formula; system; theory; remark; thermodynamic charge-state transition energy (+1/0) measured from the valence band top of 4H-SiC [eV]
vacant O site near the boundary between a nitrided SiO2 film and the polar faces of the 4H polytype of SiC; in amorphous SiO2, 5.4 Å from interface 2 (nitrided SiO2 on C-face 4H-SiC(000-1)), site bonded to 2 Si; HISS; "one site in one model; a metastable level in HSE06; a lower state of another sort isn't counted; the same calculation in HSE06 missed its lab check"; 0.98